Calculated properties

Formula	System	Functional	Remark	Mean length of the N atom's bonds to the host (as an adatom) [Å]
clean Si(001)-2×1 at an in-plane strain of +3.0%	reaction N (adatom) + Si (top layer) → N (top layer) + Si (adatom) (incorporation of an adatom), 2.51 nm² supercell	r2SCAN+rVV10	a bare dimer is flat rather than buckled in some state; on this stretched face a flat dimer may be lower	1.64